DFT results

amorphous Si3N4 film surface with NH2 and NH site densities of 4.3 and 4.3 nm⁻², respectively, reaction [C5H7O2]* + HfCp2Cl2 → Cl* + [C5H7O2]Hf(C5H5)2Cl (HfCp2Cl2 = dichlorobis(cyclopentadienyl)hafnium) at a full inhibitor layer of acetylacetone (enol) (bound by Hacac + NH2* → C5H7O2* + NH3; 3.4 per nm²), 1.16 nm² periodic slab model / r2SCAN+rVV10 (remark: not checked against measurements; from a constrained structure, not a true saddle; its edge-sharing tetrahedra may be unusually reactive; one patch of a glass that a learned potential made; the slab has a lower form) / TS energy relative to separated reactants 5.01 eV / ΔE‡ (from the adsorbed state) 5.75 eV
amorphous Ta2O5 surface with an OH density of 4.7 nm⁻², reaction [C2H3O2]* + Ru(tmm)(CO)3 → [C2H3O2]Ru(tmm)(CO)2* + CO (Ru(tmm)(CO)3 = tricarbonyl(trimethylenemethane)ruthenium) at a full inhibitor layer of acetic acid (bound by AcOH + OH* → C2H3O2* + H2O; 3.9 per nm²), 1.27 nm² periodic slab model / optB88-vdW//r2SCAN+rVV10 (remark: not checked against measurements; from a constrained structure, not a true saddle; one patch of a glass that a learned potential made; the slab has a lower form) / TS energy relative to separated reactants 0.85 eV / ΔE‡ (from the adsorbed state) 1.87 eV
amorphous HfO2 surface with an OH density of 6.7 nm⁻², reaction O-H* + HfCl4 → O-HfCl3* + HCl at a full inhibitor layer of bis(dimethylamino)dimethylsilane (bound by SiMe2(NMe2)2 + H* → SiC4H12N* + C2H7N; 1.7 per nm²), less one molecule per cell,, 1.19 nm² periodic slab model / HSE06-D3(BJ)//r2SCAN+rVV10 (remark: not checked against measurements; from a constrained structure, not a true saddle; one patch of a glass that a learned potential made; the true top may be higher) / TS energy relative to separated reactants -1.58 eV / ΔE‡ (from the adsorbed state) 0.88 eV / ETS(inhibited) − ETS(uninhibited), each at its best site 0.18 eV
amorphous SiO2 with 4.1 OH per nm², reaction O-H* + HfCp2Me2 → O-Hf(C5H5)2Me* + CH4 (HfCp2Me2 = bis(cyclopentadienyl)dimethylhafnium) at a full inhibitor layer of acetic acid (bound by AcOH + OH* → C2H3O2* + H2O; 3.4 per nm²), 1.45 nm² cell / rev-vdW-DF2//r2SCAN+rVV10 (remark: not checked against measurements; one patch of a glass that a learned potential made; the slab has a lower form) / TS energy relative to separated reactants 0.92 eV / ΔE‡ (from the adsorbed state) 1.61 eV / ETS(inhibited) − ETS(uninhibited), each at its best site 1.64 eV
hydrogenated amorphous silicon carbide (SiC:H) with 42% H (modelled as Si40C44H60), reaction Si-Si + H2O → Si-OH + H-Si of one molecule with one Si-Si bond, at one 2.49 Å bond picked for a low product, with the attacked Si bonded to 1 H, 2 C and 1 Si, and the leaving Si to 3 C and 1 Si at angles of 98°, 107° and 135° to the bond / r2SCAN on r2SCAN+rVV10 geometries (remark: barely checked against measurements; the glass is a bond-switching model; probably about 0.2 eV too low, to judge by coupled cluster on molecules) / transition state energy ETS (referenced to the free gas and pristine glass) 1.85 eV / activation energy relative to the molecule's lowest-energy state next to the bond 1.92 eV
sp²-hybridized amorphous BN, reaction B-N + H2 → B-H + H-N of one molecule with one B-N bond, attack on B bonded to 3 N, cleaving one typical 1.44 Å bond to N that links 3 B, at 110° and 119° to that bond / PBE0-D3(BJ) on r2SCAN+rVV10 geometries (remark: barely checked against measurements; the glass is a bond-switching model; other bonds change too; probably about 0.2 eV too low, to judge by coupled cluster on molecules) / transition state energy ETS (referenced to the free gas and pristine glass) 1.82 eV / activation energy relative to the molecule's lowest-energy state next to the bond 1.90 eV
TiN(100) (clean surface), reaction [C2F3O2]* + MoCl5 → Cl* + [C2F3O2]MoCl4* at a full inhibitor layer of CF3COOH (bound by CF3COOH → C2O2F3* + ½ H2; 5.6 per nm²), less one molecule per cell,, 1.78 nm² periodic slab model / r2SCAN+rVV10 (remark: not checked against measurements; from a constrained structure, not a true saddle) / TS energy relative to separated reactants 1.25 eV / ΔE‡ (from the adsorbed state) 1.76 eV
bare Ru(0001), reaction Hf(NMe2)4 → Hf(NMe2)3* + NMe2* (Hf(NMe2)4 = tetrakis(dimethylamido)hafnium) at a full inhibitor layer of 1,2,4-triazole (bound by triazole → C2H3N3*; 3.8 per nm²), less one molecule per cell,, 1.57 nm² cell / rev-vdW-DF2//r2SCAN+rVV10 (remark: not checked against measurements; the inhibitors move aside, over an unknown barrier; the top may be a constrained point on the way into the layer) / TS energy relative to separated reactants -0.54 eV / ETS(inhibited) − ETS(uninhibited), each at its best site 2.02 eV
Cu(111) (clean surface), reaction MoO2Cl2 → MoO2Cl* + Cl* at a full inhibitor layer of butanethiol (bound by BuSH → C4H9S* + ½ H2; 6.1 per nm²), less one molecule per cell,, 1.48 nm² periodic slab model / rev-vdW-DF2//r2SCAN+rVV10 (remark: not checked against measurements; from a constrained structure, not a true saddle; the inhibitors move aside, over an unknown barrier; the top may be a constrained point on the way into the layer) / TS energy relative to separated reactants -0.47 eV / ETS(inhibited) − ETS(uninhibited), each at its best site 0.29 eV
amorphous MgSiO3, reaction Si-O + NH3 → Si-NH2 + H-O of one molecule with one Si-O bond, at one 1.63 Å bond picked as typical, with the attacked Si bonded to 4 O, and the leaving O to 2 Si at an angle of 125° to the bond / PBE0-D3(BJ) on r2SCAN+rVV10 geometries (remark: barely checked against measurements; a learned potential made the glass; other bonds change too; probably about 0.2 eV too low, to judge by coupled cluster on molecules; the search is unsure in glasses with a metal) / transition state energy ETS (referenced to the free gas and pristine glass) 2.64 eV
W(110) (clean surface), reaction [C8H18O3P]H* + HfCp(NMe2)3 → [C8H18O3P]Hf(C5H5)(NMe2)2* + HNMe2 (HfCp(NMe2)3 = (cyclopentadienyl)tris(dimethylamido)hafnium) at a full inhibitor layer of octylphosphonic acid (bound by OctPO3H2 → PC8H18O3* + ½ H2; 5.4 per nm²), 1.48 nm² periodic slab model / r2SCAN+rVV10 (remark: not checked against measurements; from a constrained structure, not a true saddle) / TS energy relative to separated reactants 8.98 eV / ΔE‡ (from the adsorbed state) 9.55 eV
amorphous Al2O3 surface with an OH density of 7.2 nm⁻², reaction O-[C3H9Si]* + Mo(NtBu)2(NMe2)2 → O-Mo(NtBu)2(NMe2)* + [C3H9Si]NMe2 (Mo(NtBu)2(NMe2)2 = bis(tert-butylimido)bis(dimethylamido)molybdenum) at a full inhibitor layer of (dimethylamino)trimethylsilane (bound by SiMe3(NMe2) + H* → SiC3H9* + C2H7N; 2.7 per nm²), 1.11 nm² periodic slab model / optB88-vdW//r2SCAN+rVV10 (remark: not checked against measurements; one patch of a glass that a learned potential made; the slab has a lower form) / TS energy relative to separated reactants 1.04 eV / reaction energy to the adsorbed products, relative to the separated reactants 0.16 eV / reaction energy from the separated reactants to the separated products 0.69 eV
low-k organosilicate glass (SiCOH) with a 1:1 CH3:Si ratio (Si22C22O33H66 supercell), reaction Si-CH3 + HF → Si-F + CH4 of one molecule with one Si-CH3 bond, single site chosen for a low-energy transition state: bond length 1.86 Å, Si under attack with 2 O and 2 C neighbors, departing C with 3 H and 1 Si neighbors and angles to the bond of 110°, 111° and 112° / rev-vdW-DF2 on r2SCAN+rVV10 geometries (remark: barely checked against measurements; the glass is a bond-switching model; probably about 0.2 eV too low, to judge by coupled cluster on molecules) / transition state energy ETS (referenced to the free gas and pristine glass) 1.23 eV / activation energy relative to the molecule's lowest-energy state next to the bond 1.72 eV
Mo(110) (clean surface), reaction Mo(CO)6 → Mo(CO)5* + CO* at a full inhibitor layer of methanethiol (bound by MeSH → CH3S* + ½ H2; 7.8 per nm²), less one molecule per cell,, 1.54 nm² periodic slab model / optB88-vdW//r2SCAN+rVV10 (remark: not checked against measurements; from a constrained structure, not a true saddle; other bonds change too; the inhibitors move aside, over an unknown barrier) / TS energy relative to separated reactants 1.53 eV / ΔE‡ (from the adsorbed state) 2.14 eV / ETS(inhibited) − ETS(uninhibited), each at its best site 5.85 eV
hydroxylated monoclinic ZrO2(-111), with 4.5 bridging OH per nm², reaction [C4H9O]* + Ru(tmm)(CO)3 → [C4H9O]Ru(tmm)(CO)2* + CO (Ru(tmm)(CO)3 = tricarbonyl(trimethylenemethane)ruthenium) at a full inhibitor layer of butanal (bound by butanal + H* → C4H9O*; 3.0 per nm²), 1.33 nm² cell / ωB97M-V//r2SCAN+rVV10 (remark: not checked against measurements; an unconfirmed saddle) / TS energy relative to separated reactants 1.16 eV / ΔE‡ (from the adsorbed state) 1.84 eV
amorphous silicon nitride with excess silicon and 13 at.% incorporated H (SiN:H, simulated as Si52N56H16), reaction Si-N + H2 → Si-H + H-N of one molecule with one Si-N bond, minimum encountered when sampling such bonds / r2SCAN+rVV10 (remark: barely checked against measurements; the glass is a bond-switching model; probably about 0.2 eV too low, to judge by coupled cluster on molecules) / transition state energy ETS (referenced to the free gas and pristine glass) 1.21 eV
hydrogenated amorphous silicon carbon nitride (SiCN:H) with 39 at.% H (model composition Si36N22C28H54), reaction Si-C + HBr → Si-Br + H-C of one molecule with one Si-C bond, at one 1.89 Å bond picked for a low transition state, with the attacked Si bonded to 1 H, 2 N and 1 C, and the leaving C to 1 H and 3 Si at angles of 99°, 112° and 124° to the bond / PBE0-D3(BJ) on r2SCAN+rVV10 geometries (remark: barely checked against measurements; the glass is a bond-switching model; probably about 0.2 eV too low, to judge by coupled cluster on molecules; the highest of 2 saddles) / transition state energy ETS (referenced to the free gas and pristine glass) 0.48 eV / activation energy relative to the molecule's lowest-energy state next to the bond 1.01 eV
amorphous SiOₓ with x = 1.5 (modelled as Si44O66), reaction Si-Si + H2O → Si-OH + H-Si of one molecule with one Si-Si bond, mean over 2 typical bonds / r2SCAN+rVV10 (remark: barely checked against measurements; the glass is a bond-switching model; probably about 0.2 eV too low, to judge by coupled cluster on molecules; many such bonds gave no path) / transition state energy ETS (referenced to the free gas and pristine glass) 1.88 eV / activation energy relative to the molecule's lowest-energy state next to the bond 2.44 eV
Si4O5N2 in the amorphous state, reaction Si-O + NH3 → Si-NH2 + H-O of one molecule with one Si-O bond, attack on Si bonded to 3 O and 1 N, cleaving one typical 1.62 Å bond to O that bridges 2 Si at 124° / r2SCAN+rVV10 (remark: barely checked against measurements; a learned potential made the glass; probably about 0.2 eV too low, to judge by coupled cluster on molecules; the attacked bond doesn't fully break) / transition state energy ETS (referenced to the free gas and pristine glass) 2.22 eV / activation energy relative to the molecule's lowest-energy state next to the bond 2.50 eV
Pt(111) (clean surface), reaction MoO2Cl2 → MoO2Cl* + Cl* at a full inhibitor layer of (dimethylamino)trimethylsilane (bound by SiMe3(NMe2) → SiC5H14N* + ½ H2; 1.8 per nm²), less one molecule per cell,, 1.67 nm² periodic slab model / r2SCAN+rVV10 (remark: not checked against measurements; an unconfirmed saddle) / TS energy relative to separated reactants -2.02 eV / ETS(inhibited) − ETS(uninhibited), each at its best site -0.42 eV
Zn2SiO4 in the amorphous state, reaction Zn-O + H2O → Zn-OH + H-O of one molecule with one Zn-O bond, for one 1.9 Å bond chosen as representative, with 4 O around the Zn under attack and 1 Si plus 2 Zn around the leaving O, at 113° and 119° to the bond / PBE0-D3(BJ) on r2SCAN+rVV10 geometries (remark: barely checked against measurements; a learned potential made the glass; other bonds change too; probably about 0.2 eV too low, to judge by coupled cluster on molecules; the search is unsure in glasses with a metal; the attacked bond doesn't fully break; includes a lasting rearrangement of the glass; a higher saddle may lie on the way) / transition state energy ETS (referenced to the free gas and pristine glass) 1.35 eV
wurtzite CoO(0001) with 5.7 bridging OH per nm² (a model of cobalt's native oxide), reaction [C2H3O2]* + MoO2Cl2 → Cl* + [C2H3O2]MoO2Cl* at a full inhibitor layer of acetic acid (bound by AcOH + OH* → C2H3O2* + H2O; 5.7 per nm²), less one molecule per cell,, 1.40 nm² cell / r2SCAN+rVV10 (remark: not checked against measurements; from a constrained structure, not a true saddle) / TS energy relative to separated reactants -0.60 eV / ΔE‡ (from the adsorbed state) 1.25 eV
BPSG with an atomic ratio B:P:Si = 3:2:14 (modeled as Si28B6P4O75), reaction Si-O + HF → Si-F + H-O of one molecule with one Si-O bond, a single typical 1.62 Å bond between the attacked Si (bound to 4 O) and the leaving O (bound to 2 Si, bond angle 143°) / r2SCAN on r2SCAN+rVV10 geometries (remark: barely checked against measurements; the glass is a bond-switching model; probably about 0.2 eV too low, to judge by coupled cluster on molecules; the highest of 2 saddles) / transition state energy ETS (referenced to the free gas and pristine glass) 1.09 eV / activation energy relative to the molecule's lowest-energy state next to the bond 1.25 eV
amorphous TiO2 surface with an OH density of 4.1 nm⁻², reaction O-H* + MoO2Cl2 → O-MoO2Cl* + HCl at a full inhibitor layer of butanethiol (bound by BuSH + OH* → C4H9S* + H2O; 2.7 per nm²), 1.46 nm² periodic slab model / optB88-vdW//r2SCAN+rVV10 (remark: not checked against measurements; an unconfirmed saddle; one patch of a glass that a learned potential made) / TS energy relative to separated reactants -0.55 eV / ΔE‡ (from the adsorbed state) 0.77 eV / ETS(inhibited) − ETS(uninhibited), each at its best site 0.23 eV
amorphous WO3 with an OH density of 4.1 nm⁻², as a model of native W oxide, reaction Hf(NMe2)4 → HfC8H24N4(H2)* (in which the surface's O-H bond parts, with what it took from the surface in brackets; Hf(NMe2)4 = tetrakis(dimethylamido)hafnium) at a full inhibitor layer of (dimethylamino)trimethylsilane (bound by SiMe3(NMe2) + H* → SiC3H9* + C2H7N; 2.7 per nm²), 1.46 nm² periodic slab model / rev-vdW-DF2//r2SCAN+rVV10 (remark: not checked against measurements; a higher saddle may lie on the way; from a constrained structure, not a true saddle; one patch of a glass that a learned potential made) / TS energy relative to separated reactants 2.61 eV / ΔE‡ (from the adsorbed state) 3.18 eV